Simulation summary

PBEsol ΔSCF on r2SCAN geometries predicts that the H–As complex (Hᵢ–As_{Ga}) in gallium(III) arsenide (GaAs) (charge +1, atom: As with 1 H at 1.53 Å, 3 Ga at 2.45 to 2.46 Å and 1 As at 3.05 Å, 1.5 Å from the defect) (remark: such values missed their lab check; one k-point can split like atoms by about 0.3 eV) has a core-level As 3d binding-energy shift (relative to the perfect crystal) of 0.28 eV.